{"compound": "Mg₃Ag₂Te₄", "space_group": "P-43m, cubic", "method": "rev-vdW-DF2", "calculated Eg [eV]": 0.85}
{"compound": "TaNbC2", "space_group": "R-3m", "method": "PBE", "remark": "doubtful: it includes the strain energy of another functional's geometry", "enthalpy of formation [eV per atom]": -0.64}